{"formula": "scandium hafnium nitride Sc3Hf2N5", "sg": "I4/mmm", "xc": "DFT-r2SCAN", "shear modulus [GPa]": 187, "modulus of elasticity in tension [GPa]": 447}
{"formula": "TaPt5Al", "sg": "P4/mmm", "case": "(113) surface", "xc": "DFT-r2SCAN", "work function φ [eV]": 5.01}
{"formula": "hafnium niobium nitride Hf7Nb2N9", "sg": "Fm-3m", "case": "neutral N vacancy defect, in the nitrogen-rich limit", "xc": "DFT-r2SCAN", "E_f [eV]": 0.02}
{"formula": "orthorhombic CsSnBr3", "xc": "r²SCAN+rVV10", "density ρ [g/cm³]": 4.30, "energy relative to the most stable decomposition products [meV atom⁻¹]": 0, "E_coh [eV atom⁻¹]": 3.09}
{"formula": "nickel zinc germanide Ni2ZnGe3", "sg": "C2221", "xc": "DFT-r2SCAN", "magnetic moment per atom [Bohr magnetons per atom]": 0.00}
{"formula": "zirconium phosphide Zr3P", "sg": "P42/n", "xc": "DFT-r2SCAN", "ΔHf [eV atom⁻¹]": -0.94}
{"formula": "MgAl2GeP4(230) surface", "sg": "Pmn21", "xc": "DFT-r2SCAN", "surface energy γ [J/m2]": 0.85}
{"formula": "Lu2Ti2O5Se2", "sg": "I4/mmm", "xc": "DFT-r2SCAN", "magnetic moment per atom [Bohr magnetons per atom]": 0.00}